Relaxed structures from a DFT study of CrCp2 adsorbed on hydroxylated α-Al2O3(0001), with 15.3 bridging OH per nm²

They can include metastable forms and reference structures, such as a clean host or a free molecule. Learned potentials proposed many of the starting structures, and made any amorphous part.

A slab (Al49C10CrH31O84, net moment 2 μB), relaxed in r2SCAN+rVV10 with the first 35 atoms held:
175
Lattice="12.5758 0 0 -6.2879 10.891 0 0 0 28" pbc="T T F"
Al 0.001 0 5
Al 8.085 1.556 5
Al 3.594 3.112 5
Al -0.897 4.668 5
Al 7.187 6.224 5
Al 2.696 7.78 5
Al -1.796 9.335 5
O 11.002 0.59 5.137
O 1.299 1.069 5.137
O 3.871 1.453 5.137
O 6.511 2.146 5.137
O 9.383 2.625 5.137
O -0.621 3.009 5.137
O 2.019 3.702 5.137
O 4.892 4.181 5.137
O 7.464 4.565 5.137
O -2.472 5.258 5.137
O 0.401 5.737 5.137
O 2.972 6.121 5.137
O 5.612 6.814 5.137
O -4.091 7.293 5.137
O -1.519 7.677 5.137
O 1.121 8.369 5.137
O 3.994 8.848 5.137
O 6.565 9.233 5.137
O -3.37 9.925 5.137
O -0.498 10.404 5.137
O 2.074 10.789 5.137
Al 5.391 1.038 6.002
Al 0.899 2.594 6.002
Al 8.984 4.149 6.002
Al 4.492 5.705 6.002
Al 0.001 7.261 6.002
Al -4.49 8.817 6.002
Al 3.594 10.373 6.002
Al 2.695 0.52 6.281
Al 10.78 2.075 6.281
Al 6.289 3.631 6.281
Al 1.797 5.187 6.281
Al -2.694 6.742 6.281
Al 5.39 8.299 6.281
Al 0.899 9.854 6.281
O 4.275 0.066 7.28
O 6.789 0.56 7.278
O 9.597 0.933 7.28
O -0.216 1.622 7.28
O 2.297 2.115 7.277
O 5.107 2.489 7.279
O 7.868 3.177 7.282
O 10.382 3.671 7.278
O 0.615 4.045 7.279
O 3.377 4.733 7.28
O 5.891 5.227 7.279
O 8.699 5.601 7.279
O -1.114 6.289 7.28
O 1.399 6.783 7.278
O 4.208 7.156 7.279
O 6.97 7.845 7.281
O -3.092 8.338 7.277
O -0.283 8.712 7.278
O 2.479 9.401 7.281
O 4.992 9.894 7.278
O -4.775 10.268 7.279
Al -1.795 9.334 8.148
Al 0.001 0 8.15
Al 8.086 1.554 8.154
Al 3.595 3.111 8.151
Al -0.897 4.667 8.151
Al 7.187 6.222 8.152
Al 2.697 7.778 8.15
Al 5.387 1.039 8.611
Al 0.896 2.595 8.611
Al 8.98 4.149 8.612
Al 4.49 5.706 8.613
Al -0.001 7.262 8.61
Al -4.495 8.817 8.611
Al 3.59 10.373 8.612
O 8.36 0.121 9.466
O 11.185 0.478 9.467
O 1.112 0.965 9.465
O 3.868 1.679 9.461
O 6.693 2.032 9.473
O 9.197 2.52 9.468
O -0.623 3.233 9.463
O 2.203 3.59 9.467
O 4.707 4.077 9.467
O 7.463 4.789 9.466
O -2.289 5.145 9.469
O 0.214 5.631 9.465
O 2.97 6.344 9.462
O 5.797 6.702 9.469
O 8.299 7.189 9.467
O -1.522 7.899 9.461
O 1.303 8.258 9.47
O 3.809 8.742 9.465
O 6.565 9.457 9.466
O -3.191 9.81 9.468
O -0.683 10.298 9.461
Al 2.694 0.519 10.385
Al 10.781 2.074 10.388
Al 6.29 3.629 10.391
Al 1.799 5.185 10.39
Al -2.696 6.742 10.384
Al 5.392 8.296 10.39
Al 0.897 9.853 10.392
Al 12.553 0.02 10.72
Al 8.064 1.576 10.727
Al 3.571 3.133 10.722
Al -0.918 4.687 10.721
Al 7.165 6.244 10.724
Al 2.677 7.796 10.718
Al -1.817 9.354 10.714
O 6.945 0.442 11.619
H 4.818 0.618 11.609
O 9.607 1.101 11.569
O -0.422 1.542 11.627
O 2.447 2.001 11.612
H 0.331 2.158 11.647
O 5.11 2.656 11.575
O 7.663 3.098 11.631
O -2.042 3.559 11.613
O 0.622 4.213 11.568
O 3.168 4.653 11.626
O 6.041 5.111 11.612
O 8.708 5.773 11.573
O -1.311 6.219 11.618
O 1.544 6.671 11.601
H -0.559 6.837 11.598
O 4.215 7.321 11.565
O 6.764 7.765 11.631
O -2.933 8.224 11.622
O -0.282 8.891 11.576
O 2.283 9.323 11.622
O 5.139 9.779 11.608
H 3.039 9.935 11.64
O -4.773 10.443 11.584
O -2.216 10.886 11.598
H 8.416 3.713 11.655
H 3.917 5.273 11.654
H 7.514 8.382 11.663
H 7.342 0.135 12.438
H 2.842 1.727 12.444
H -1.647 3.271 12.439
H 6.434 4.829 12.442
H -2.503 7.923 12.427
H 5.527 9.497 12.44
H 9.775 1.354 12.476
H 5.257 2.937 12.478
H 0.807 4.444 12.478
H 8.861 6.054 12.475
H 1.894 6.405 12.455
H 4.384 7.552 12.478
H -0.178 9.153 12.496
H -4.652 10.777 12.473
H 1.603 8.546 13.646
H -0.384 6.74 13.735
H -2.867 9.795 13.741
H 5.485 0.564 13.772
C 1.124 8.175 14.544
C 5.05 0.103 14.647
C 0.092 7.198 14.592
C -2.356 10.122 14.636
Cr -0.589 9.099 15.511
C -0.268 6.99 15.945
C 1.41 8.579 15.889
C 5.491 0.245 15.999
C -2.62 9.713 15.966
H 2.17 9.282 16.192
H 6.302 0.868 16.341
H -1.047 6.329 16.295
H -3.396 9.028 16.274
C 0.539 7.839 16.763
C -1.66 10.335 16.826
H 0.522 7.887 17.84
H -1.62 10.253 17.901
